Simulation summary

Formula  Symmetry  Case  Theory  Remark  Result
orthorhombic TiV$_{5}$W$_{6}$  Immm  -  DFT-r2SCAN  -  N(E) within ~0.4 eV of E$_{F}$ 0.958 states/eV per atom
hexagonal ZrNbAlC  P6$_{3}$mc  substitutional germanium on the aluminum site, sublattice concentration 1/8  DFT-HSE06  -  N(E) within ~0.4 eV of E$_{F}$ 0.273 states/eV per atom
La2IrPt3Ga4  C222  Pb substituting for Ga (site 2 of 3), 1 in 12  DFT (LDA)  -  N(E) within ~0.4 eV of E$_{F}$ 0.555 states/eV per atom
filled skutterudite PrRu₄P₁₂  -  -  mBEEF  -  N(E) within ~0.4 eV of E$_{F}$ 0.504 states/eV per atom; spin polarization near the Fermi level 47.45 %; largest local magnetic moment (spin contribution) 2.134 μ_B
rhombohedral Al$_{4}$Nb$_{3}$C$_{6}$  R-3m  -  DFT (LDA)  -  N(E) within ~0.4 eV of E$_{F}$ 0.254 states/eV per atom
monoclinic Ca$_{3}$Ni$_{7}$Si$_{2}$  C2/m  substitutional lanthanum on the calcium site (16-fold site), sublattice concentration 1/9  DFT-HSE06  -  N(E) within ~0.4 eV of E$_{F}$ 0.364 states/eV per atom
tetragonal U$_{2}$Ru$_{2}$Sn  P4/mbm  substitutional zinc on the tin site, sublattice concentration 1/6  DFT-PBEsol  -  N(E) within ~0.4 eV of E$_{F}$ 1.900 states/eV per atom
tetragonal PbOsO$_{3}$  I4$_{1}$/amd  -  BEEF-vdW  -  N(E) within ~0.4 eV of E$_{F}$ 0.575 states/eV per atom
YbNiAl  P31m  Sc substituting for Yb, 1 in 9  DFT-HSE06  doubtful: it relaxed to a cell whose proportions differ from the given one's by over 8%  N(E) within ~0.4 eV of E$_{F}$ 0.520 states/eV per atom
tetragonal Ca$_{2}$Pd$_{9}$Bi  P4/mmm  neutral calcium vacancy, 24-site supercell  DFT-HSE06  -  N(E) within ~0.4 eV of E$_{F}$ 0.498 states/eV per atom
tetragonal RuRh$_{4}$Al$_{5}$  P4/mmm  -  optB86b-vdW  -  N(E) within ~0.4 eV of E$_{F}$ 0.274 states/eV per atom
NbW3S5Te3  P3m1  P substituting for S (site 3 of 5), 1 in 15  r2SCAN+D3(BJ)-ATM+SOC  doubtful  N(E) within ~0.4 eV of E$_{F}$ 0.376 states/eV per atom
Zr2Ta2Se7S  P-3m1  middle pair  vdW-DF3-opt1  -  N(E) within ~0.4 eV of E$_{F}$ 0.390 states/eV per atom
V4AuAlC2  P-6m2  neutral Au-on-Al antisite, 32-atom cell  DFT (LDA)  -  N(E) within ~0.4 eV of E$_{F}$ 0.573 states/eV per atom
monoclinic RbO$_{3}$ (rubidium ozonide)  P2$_{1}$/c  -  TM  -  N(E) within ~0.4 eV of E$_{F}$ 0.630 states/eV per atom
orthorhombic MgSc$_{6}$Cu$_{5}$  Cmmm  neutral scandium vacancy (next to 6 Cu, 2 Mg and 6 Sc), 36-site supercell  r2SCAN+D3(BJ)  -  N(E) within ~0.4 eV of E$_{F}$ 0.724 states/eV per atom
tetragonal PtCoCu$_{2}$Al$_{4}$  I4/mmm  -  rVV10  -  N(E) within ~0.4 eV of E$_{F}$ 0.423 states/eV per atom; maximum zone-centre vibrational frequency of the computational cell 348.1 cm^-1; ΔE$_{mix}$ vs. Im-3m PtCu$_{3}$Al$_{4}$ and Im-3m PtCo$_{3}$Al$_{4}$ -4.148 meV/atom
Rh2CuAl  P4/mmm  -  DFT-PBEsol  -  N(E) within ~0.4 eV of E$_{F}$ 0.832 states/eV per atom
monoclinic Zr$_{6}$C$_{5}$O  C2/m  neutral carbon vacancy (site 2 of 3), 36-site supercell  r2SCAN+SOC  -  N(E) within ~0.4 eV of E$_{F}$ 0.221 states/eV per atom
tetragonal V$_{5}$Se$_{4}$  I4/m  substitutional silver on the vanadium site (12-fold site), sublattice concentration 1/15  DFT-HSE06  -  N(E) within ~0.4 eV of E$_{F}$ 0.483 states/eV per atom
MoVS3Se  P1  Nb substituting for Mo (next to 4 S and 2 Se), 1 in 4  TASK  -  N(E) within ~0.4 eV of E$_{F}$ 0.293 states/eV per atom; spin polarization near the Fermi level -44.33 %; net magnetic moment of the simulation cell (spin only) 4.199 μ_B; largest local magnetic moment (spin contribution) 1.259 μ_B
monoclinic YSc$_{5}$S$_{6}$  C2/m  -  AM05  -  N(E) within ~0.4 eV of E$_{F}$ 0.529 states/eV per atom
hexagonal Cu$_{10}$Sn$_{3}$  P6$_{3}$/m  -  BEEF-vdW  -  N(E) within ~0.4 eV of E$_{F}$ 0.225 states/eV per atom
La2Rh3AuSb4  C222  -  mTASK  -  N(E) within ~0.4 eV of E$_{F}$ 0.403 states/eV per atom